A Ga atom (neighbours O at 1.81, 1.84 and 1.91 Å; nearest metal Ga at 3.04 Å; 1.77 Å from the defect) with the most spin in its sphere at an O vacancy (charge +1; the missing O was bonded to 1 In and 2 Ga; nearest metals Ga at 1.8 Å, Ga at 2.0 Å, In at 2.3 Å, Ga at 3.4 Å and Zn at 3.6 Å) in amorphous In-Ga-Zn oxide (In:Ga:Zn = 2:3:1) was studied in HSE06 on r²SCAN geometries (remark: a learned potential made the glass; this form is never the stable one in HSE06), where its net s spin on the atom (in its PAW sphere) equals 0.103 electrons, its net p spin on the atom (in its PAW sphere) equals 0.100 electrons and its net d spin on the atom (in its PAW sphere) equals 0.008 electrons.
Within LAK on r²SCAN geometries, a Zn atom (neighbours O at 1.94, 1.95 and 1.95 Å; nearest metal Zn at 2.81 Å; 2.3 Å from the defect) at an O vacancy (charge +1; the missing O was bonded to 4 Zn; nearest metals Zn at 1.8 Å, Zn at 2.1 Å, Zn at 2.3 Å, Zn at 2.6 Å and Zn at 3.6 Å) in In-Zn-O in the amorphous phase (In:Zn at. ratio 1:5) (remark: a learned potential made the glass; it may ionize in a larger cell; this form is never the stable one in HSE06) is found to have a net s spin on the atom (in its PAW sphere) of 0.028 electrons, a net p spin on the atom (in its PAW sphere) of 0.034 electrons and a net d spin on the atom (in its PAW sphere) of 0.006 electrons.
A Zn atom (neighbours O at 1.86, 1.95, 2.00 and 2.18 Å; nearest metal Ga at 2.86 Å; 4.53 Å from the defect) at interstitial H (charge 0; as H on metal; nearest metals Zn at 1.6 Å, In at 2.1 Å, Zn at 3.2 Å, In at 3.5 Å and Ga at 3.6 Å) in low-density amorphous structure of InGaZnO4 at 4.75 grams per cubic centimetre was studied in HSE06 on r²SCAN geometries (remark: a learned potential made the glass; the structure isn't a minimum in HSE06; this form is never the stable one in HSE06), where its net s spin on the atom (in its PAW sphere) equals -0.001 electrons, its net p spin on the atom (in its PAW sphere) equals 0.001 electrons and its net d spin on the atom (in its PAW sphere) equals 0.006 electrons.
Within LAK on r²SCAN geometries, an In atom (neighbours O at 2.09, 2.10, 2.12, 2.16 and 2.24 Å; nearest metal In at 3.16 Å; 5.02 Å from the defect) at an O vacancy holding one H (charge 0; as H on metal; the missing O was bonded to 2 In and 1 Ga; nearest metals In at 1.9 Å, In at 2.0 Å, Ga at 2.7 Å, In at 3.4 Å and In at 3.6 Å) in amorphous In-Ga oxide (In:Ga = 2:1) (remark: a learned potential made the glass; it may ionize in a larger cell; this form is never the stable one in HSE06) is found to have a net s spin on the atom (in its PAW sphere) of 0.004 electrons, a net p spin on the atom (in its PAW sphere) of 0.002 electrons and a net d spin on the atom (in its PAW sphere) of 0.001 electrons.
An In atom (neighbours O at 2.02, 2.10, 2.16, 2.18 and 2.20 Å; nearest metal Ga at 3.04 Å; 3.14 Å from the defect) at interstitial H (charge 0; as H on metal; nearest metals Zn at 1.8 Å, Ga at 2.6 Å, Zn at 2.8 Å, In at 2.8 Å and In at 3.1 Å) in amorphous In-Ga-Zn-O (In:Ga:Zn = 4:2:3) was studied in DFT-r2SCAN (remark: a learned potential made the glass; the structure isn't a minimum in HSE06; this form is never the stable one in HSE06), where its net s spin on the atom (in its PAW sphere) equals -0.001 electrons, its net p spin on the atom (in its PAW sphere) equals -0.001 electrons and its net d spin on the atom (in its PAW sphere) equals 0.000 electrons.
Within HSE06 on r²SCAN geometries, an In atom (neighbours O at 2.06, 2.07, 2.11, 2.15 and 2.23 Å; nearest metal Ga at 3.08 Å; 3.52 Å from the defect) at an O vacancy (charge +1; the missing O was bonded to 4 Ga; nearest metals Ga at 1.9 Å, Ga at 2.2 Å, Ga at 2.3 Å, Ga at 2.4 Å and Ga at 3.5 Å) in In-Ga-O in the amorphous phase (In:Ga at. ratio 1:5) (remark: a learned potential made the glass; it may ionize in a larger cell; this form is never the stable one in HSE06) is found to have a net s spin on the atom (in its PAW sphere) of 0.003 electrons, a net p spin on the atom (in its PAW sphere) of 0.000 electrons and a net d spin on the atom (in its PAW sphere) of 0.000 electrons.
Within LAK on r²SCAN geometries, an In atom (neighbours O at 2.07, 2.10, 2.19, 2.20 and 2.28 Å; nearest metal Ga at 2.96 Å; 4.21 Å from the defect) at an O vacancy (charge +1; the missing O was bonded to 2 Ga and 1 Zn; nearest metals Ga at 1.9 Å, Zn at 1.9 Å, Ga at 1.9 Å, Ga at 3.1 Å and Ga at 3.3 Å) in amorphous In-Ga-Zn-O (In:Ga:Zn = 1:2:1) (remark: a learned potential made the glass; the structure isn't a minimum in HSE06; this form is never the stable one in HSE06) is found to have a net s spin on the atom (in its PAW sphere) of 0.001 electrons, a net p spin on the atom (in its PAW sphere) of 0.000 electrons and a net d spin on the atom (in its PAW sphere) of 0.000 electrons.
A Ga atom (neighbours O at 1.85, 1.86 and 1.90 Å; nearest metal Zn at 3.08 Å; 2.06 Å from the defect) with the most spin in its sphere at an O vacancy (charge +1; the missing O was bonded to 1 In, 1 Ga and 1 Zn; nearest metals Ga at 2.1 Å, In at 2.1 Å, Zn at 2.5 Å, Zn at 3.2 Å and Ga at 3.4 Å) in amorphous In-Ga-Zn-O (In:Ga:Zn = 1:3:6) was studied in LAK on r²SCAN geometries (remark: a learned potential made the glass; this form is never the stable one in HSE06), where its net s spin on the atom (in its PAW sphere) equals 0.132 electrons, its net p spin on the atom (in its PAW sphere) equals 0.104 electrons and its net d spin on the atom (in its PAW sphere) equals -0.001 electrons.
Within LAK on r²SCAN geometries, an O atom (neighbours In at 2.06 Å (which has 5 O), In at 2.11 Å (4 O), In at 2.13 Å (5 O); 3.67 Å from the defect) at an O vacancy (charge +1; the missing O was bonded to 3 In; nearest metals In at 1.9 Å, In at 2.1 Å, In at 2.7 Å, Zn at 3.2 Å and In at 3.6 Å) in amorphous In-Ga-Zn-O (In:Ga:Zn = 3:1:1) (remark: a learned potential made the glass; this form is never the stable one in HSE06) is found to have a net s spin on the atom (in its PAW sphere) of 0.003 electrons and a net p spin on the atom (in its PAW sphere) of 0.048 electrons.
An O atom (neighbours Zn at 1.93 Å (which has 4 O), Zn at 2.01 Å (4 O), In at 2.19 Å (6 O), In at 2.34 Å (6 O); 2.45 Å from the defect) at interstitial H (charge 0; as H on metal; nearest metals Zn at 1.7 Å, Zn at 2.4 Å, In at 2.8 Å, In at 3.1 Å and Zn at 3.2 Å) in In-Zn-O in the amorphous phase (In:Zn at. ratio 2:1) was studied in LAK on r²SCAN geometries (remark: a learned potential made the glass; the structure isn't a minimum in HSE06; this form is never the stable one in HSE06), where its net s spin on the atom (in its PAW sphere) equals 0.005 electrons and its net p spin on the atom (in its PAW sphere) equals 0.073 electrons.
A Zn atom (neighbours O at 1.92, 2.04, 2.08 and 2.11 Å; nearest metal Zn at 2.76 Å; 1.85 Å from the defect) at an O vacancy (charge +1; the missing O was bonded to 4 Zn; nearest metals Zn at 1.8 Å, Zn at 1.9 Å, Zn at 2.0 Å, Zn at 3.0 Å and Zn at 3.3 Å) in amorphous In-Ga-Zn-O (In:Ga:Zn = 1:1:4) was studied in LAK on r²SCAN geometries (remark: a learned potential made the glass; it may ionize in a larger cell; this form is never the stable one in HSE06), where its net s spin on the atom (in its PAW sphere) equals 0.004 electrons, its net p spin on the atom (in its PAW sphere) equals 0.007 electrons and its net d spin on the atom (in its PAW sphere) equals 0.012 electrons.
Within DFT-r2SCAN, a Ga atom (neighbours O at 1.79, 1.82 and 1.84 Å; nearest metal Ga at 2.90 Å; 2.04 Å from the defect) at an O vacancy (charge +1; the missing O was bonded to 2 Ga and 1 Zn; nearest metals Ga at 1.6 Å, Ga at 2.0 Å, Zn at 2.3 Å, Zn at 3.5 Å and Ga at 3.6 Å) in amorphous In-Ga-Zn-O (In:Ga:Zn = 1:1:2) (remark: a learned potential made the glass; this form is never the stable one in HSE06) is found to have a net s spin on the atom (in its PAW sphere) of 0.009 electrons, a net p spin on the atom (in its PAW sphere) of 0.029 electrons and a net d spin on the atom (in its PAW sphere) of 0.013 electrons.
Within HSE06 on r²SCAN geometries, an In atom (neighbours O at 2.03, 2.16 and 2.25 Å; nearest metal Ga at 2.83 Å; 2.94 Å from the defect) with the most spin in its sphere at an O vacancy holding one H (charge 0; as H on metal; the missing O was bonded to 3 Ga; nearest metals Ga at 1.8 Å, Ga at 2.0 Å, Ga at 2.3 Å, In at 2.9 Å and Zn at 3.1 Å) in amorphous In-Ga-Zn-O (In:Ga:Zn = 1:4:1) (remark: a learned potential made the glass; the structure isn't a minimum in HSE06; this form is never the stable one in HSE06) is found to have a net s spin on the atom (in its PAW sphere) of 0.184 electrons, a net p spin on the atom (in its PAW sphere) of 0.079 electrons and a net d spin on the atom (in its PAW sphere) of 0.005 electrons.
An O atom (neighbours Zn at 1.94 Å (which has 4 O), Zn at 2.07 Å (5 O), Zn at 2.15 Å (5 O), In at 2.19 Å (5 O); 2.54 Å from the defect) at interstitial H (charge 0; as H on metal; nearest metals Zn at 1.8 Å, Zn at 1.8 Å, Zn at 1.8 Å, In at 2.9 Å and Zn at 3.3 Å) in amorphous In-Ga-Zn-O (In:Ga:Zn = 5:1:6) was studied in DFT-r2SCAN (remark: a learned potential made the glass; the structure isn't a minimum in HSE06; this form is never the stable one in HSE06), where its net s spin on the atom (in its PAW sphere) equals 0.004 electrons and its net p spin on the atom (in its PAW sphere) equals 0.114 electrons.
An O atom (neighbours Zn at 1.90 Å (which has 3 O), Zn at 1.93 Å (4 O), Zn at 2.01 Å (4 O), In at 2.16 Å (6 O); 3.43 Å from the defect) at an O vacancy (charge +1; the missing O was bonded to 1 In and 3 Zn; nearest metals Zn at 2.0 Å, Zn at 2.2 Å, In at 2.4 Å, Zn at 2.8 Å and Zn at 3.4 Å) in amorphous In-Zn oxide (In:Zn = 1:3) was studied in DFT-r2SCAN (remark: a learned potential made the glass; it may ionize in a larger cell; this form is never the stable one in HSE06), where its net s spin on the atom (in its PAW sphere) equals 0.005 electrons and its net p spin on the atom (in its PAW sphere) equals 0.048 electrons.
An O atom (neighbours Ga at 1.83 Å (which has 4 O), In at 2.09 Å (5 O), In at 2.23 Å (6 O); 2.51 Å from the defect) at an O vacancy holding two H (charge +1; as H2; the missing O was bonded to 4 Ga; nearest metals Ga at 1.9 Å, Ga at 2.2 Å, Ga at 2.3 Å, Ga at 2.3 Å and Ga at 3.3 Å) in In-Ga-O in the amorphous phase (In:Ga at. ratio 1:2) was studied in LAK on r²SCAN geometries (remark: a learned potential made the glass; this form is never the stable one in HSE06), where its net s spin on the atom (in its PAW sphere) equals 0.007 electrons and its net p spin on the atom (in its PAW sphere) equals 0.047 electrons.
An In atom (neighbours O at 2.09, 2.14, 2.14, 2.14 and 2.15 Å; nearest metal In at 3.13 Å; 5.09 Å from the defect) at an O vacancy (charge +1; the missing O was bonded to 3 In; nearest metals In at 1.9 Å, In at 2.0 Å, In at 2.1 Å, In at 3.5 Å and In at 3.8 Å) in In-Zn-O in the amorphous phase (In:Zn at. ratio 5:1) was studied in HSE06 on r²SCAN geometries (remark: a learned potential made the glass; it may ionize in a larger cell; this form is never the stable one in HSE06), where its net s spin on the atom (in its PAW sphere) equals 0.005 electrons, its net p spin on the atom (in its PAW sphere) equals 0.001 electrons and its net d spin on the atom (in its PAW sphere) equals 0.000 electrons.
A Ga atom (neighbours O at 1.87, 1.93, 1.97, 2.00 and 2.02 Å; nearest metal Ga at 2.80 Å; 5.02 Å from the defect) at an O vacancy (charge +1; the missing O was bonded to 4 Zn; nearest metals Zn at 1.7 Å, Zn at 1.7 Å, Zn at 2.2 Å, Zn at 3.2 Å and Zn at 3.3 Å) in Ga-Zn-O in the amorphous phase (Ga:Zn at. ratio 1:2) was studied in DFT-r2SCAN (remark: a learned potential made the glass; the structure isn't a minimum in HSE06; this form is never the stable one in HSE06), where its net s spin on the atom (in its PAW sphere) equals 0.002 electrons, its net p spin on the atom (in its PAW sphere) equals 0.002 electrons and its net d spin on the atom (in its PAW sphere) equals 0.001 electrons.
Within DFT-r2SCAN, an In atom (neighbours O at 2.05, 2.10, 2.12, 2.14 and 2.18 Å; nearest metal Zn at 2.99 Å; 2.8 Å from the defect) at interstitial H (charge 0; as H on metal; nearest metals Zn at 2.0 Å, In at 2.2 Å, Zn at 2.6 Å, In at 2.8 Å and In at 3.1 Å) in amorphous In-Ga-Zn-O (In:Ga:Zn = 4:1:1) (remark: a learned potential made the glass; the structure isn't a minimum in HSE06; this form is never the stable one in HSE06) is found to have a net s spin on the atom (in its PAW sphere) of -0.002 electrons, a net p spin on the atom (in its PAW sphere) of -0.003 electrons and a net d spin on the atom (in its PAW sphere) of -0.001 electrons.
Within HSE06 on r²SCAN geometries, a Ga atom (neighbours O at 1.81, 1.85 and 1.94 Å; nearest metal Ga at 2.97 Å; 1.79 Å from the defect) with the most spin in its sphere at an O vacancy holding two H (charge +1; as H2; the missing O was bonded to 1 In and 2 Ga; nearest metals Ga at 1.8 Å, In at 2.1 Å, Ga at 3.0 Å, Ga at 3.0 Å and Ga at 3.2 Å) in In-Ga-O in the amorphous phase (In:Ga at. ratio 1:1) (remark: a learned potential made the glass; it may ionize in a larger cell; this form is never the stable one in HSE06) is found to have a net s spin on the atom (in its PAW sphere) of 0.098 electrons, a net p spin on the atom (in its PAW sphere) of 0.091 electrons and a net d spin on the atom (in its PAW sphere) of 0.006 electrons.
Within LAK on r²SCAN geometries, an O atom (neighbours Zn at 1.92 Å (which has 4 O), In at 2.06 Å (4 O), In at 2.16 Å (6 O), Zn at 2.22 Å (5 O); 2.39 Å from the defect) at interstitial H (charge 0; as H on metal; nearest metals Zn at 1.7 Å, In at 2.0 Å, Zn at 2.3 Å, In at 2.8 Å and In at 2.9 Å) in In-Zn-O in the amorphous phase (In:Zn at. ratio 1:2) (remark: a learned potential made the glass; the structure isn't a minimum in HSE06; this form is never the stable one in HSE06) is found to have a net s spin on the atom (in its PAW sphere) of 0.003 electrons and a net p spin on the atom (in its PAW sphere) of 0.102 electrons.
Within DFT-r2SCAN, an O atom (neighbours Ga at 1.89 Å (which has 5 O), Ga at 1.92 Å (3 O), Zn at 1.96 Å (4 O), Zn at 2.25 Å (5 O); 3.26 Å from the defect) at an O vacancy holding one H (charge 0; as H on metal; the missing O was bonded to 2 Ga and 1 Zn; nearest metals Ga at 1.7 Å, Ga at 1.8 Å, Zn at 2.0 Å, Ga at 3.5 Å and Zn at 3.6 Å) in amorphous In-Ga-Zn-O (In:Ga:Zn = 1:3:2) (remark: a learned potential made the glass; this form is never the stable one in HSE06) is found to have a net s spin on the atom (in its PAW sphere) of 0.004 electrons and a net p spin on the atom (in its PAW sphere) of 0.044 electrons.
Within DFT-r2SCAN, an In atom (neighbours O at 2.01, 2.11, 2.15, 2.20 and 2.28 Å; nearest metal In at 3.30 Å; 4.87 Å from the defect) at an O vacancy (charge +1; the missing O was bonded to 2 In, 1 Ga and 1 Zn; nearest metals In at 2.1 Å, Zn at 2.3 Å, In at 2.6 Å, In at 3.2 Å and Ga at 3.2 Å) in amorphous In-Ga-Zn-O (In:Ga:Zn = 5:1:3) (remark: a learned potential made the glass; it may ionize in a larger cell; this form is never the stable one in HSE06) is found to have a net s spin on the atom (in its PAW sphere) of 0.003 electrons, a net p spin on the atom (in its PAW sphere) of 0.001 electrons and a net d spin on the atom (in its PAW sphere) of 0.001 electrons.
An In atom (neighbours O at 2.13, 2.17, 2.25, 2.32 and 2.34 Å; nearest metal Ga at 3.08 Å; 2.16 Å from the defect) with the most spin in its sphere at an O vacancy (charge +1; the missing O was bonded to 1 In, 1 Ga and 1 Zn; nearest metals In at 2.2 Å, Ga at 2.5 Å, Zn at 2.6 Å, Zn at 2.7 Å and In at 3.4 Å) in amorphous In-Ga-Zn-O (In:Ga:Zn = 3:2:1) was studied in LAK on r²SCAN geometries (remark: a learned potential made the glass; it may ionize in a larger cell; this form is never the stable one in HSE06), where its net s spin on the atom (in its PAW sphere) equals 0.126 electrons, its net p spin on the atom (in its PAW sphere) equals 0.043 electrons and its net d spin on the atom (in its PAW sphere) equals -0.001 electrons.
An O atom (neighbours Ga at 1.85 Å (which has 3 O), Ga at 1.88 Å (4 O), Zn at 1.93 Å (4 O); 3.45 Å from the defect) at an O vacancy (charge +1; the missing O was bonded to 1 Ga and 2 Zn; nearest metals Ga at 1.8 Å, Zn at 2.0 Å, Zn at 2.7 Å, Zn at 2.8 Å and Zn at 2.8 Å) in Ga-Zn-O in the amorphous phase (Ga:Zn at. ratio 1:5) was studied in LAK on r²SCAN geometries (remark: a learned potential made the glass; this form is never the stable one in HSE06), where its net s spin on the atom (in its PAW sphere) equals 0.005 electrons and its net p spin on the atom (in its PAW sphere) equals 0.049 electrons.
Within DFT-r2SCAN, a Ga atom (neighbours O at 1.82, 1.84 and 1.86 Å; nearest metal Ga at 2.77 Å; 1.89 Å from the defect) at an O vacancy (charge +1; the missing O was bonded to 2 Ga and 1 Zn; nearest metals Ga at 1.9 Å, Ga at 1.9 Å, Zn at 2.6 Å, Ga at 3.1 Å and Ga at 3.3 Å) in amorphous Ga-Zn oxide (Ga:Zn = 5:1) (remark: a learned potential made the glass; this form is never the stable one in HSE06) is found to have a net s spin on the atom (in its PAW sphere) of 0.041 electrons, a net p spin on the atom (in its PAW sphere) of 0.077 electrons and a net d spin on the atom (in its PAW sphere) of 0.019 electrons.
Within HSE06 on r²SCAN geometries, an O atom (neighbours Ga at 1.86 Å (which has 5 O), Ga at 1.90 Å (4 O), Ga at 1.95 Å (4 O); 2.54 Å from the defect) at interstitial H (charge 0; as H on metal; nearest metals Ga at 1.8 Å, Ga at 2.3 Å, Ga at 2.7 Å, Ga at 3.0 Å and Ga at 3.0 Å) in Ga2O3 in the amorphous state (remark: a learned potential made the glass; this form is never the stable one in HSE06) is found to have a net s spin on the atom (in its PAW sphere) of 0.005 electrons and a net p spin on the atom (in its PAW sphere) of 0.037 electrons.
A Zn atom (neighbours O at 1.92, 1.94 and 2.04 Å; nearest metal Ga at 2.62 Å; 4.61 Å from the defect) at an O vacancy holding one H (charge 0; as H on metal; the missing O was bonded to 3 In and 1 Ga; nearest metals In at 1.8 Å, In at 2.4 Å, Ga at 2.5 Å, In at 3.5 Å and In at 3.6 Å) in amorphous In-Ga-Zn-O (In:Ga:Zn = 2:1:1) was studied in DFT-r2SCAN (remark: a learned potential made the glass; this form is never the stable one in HSE06), where its net s spin on the atom (in its PAW sphere) equals 0.059 electrons, its net p spin on the atom (in its PAW sphere) equals 0.069 electrons and its net d spin on the atom (in its PAW sphere) equals 0.011 electrons.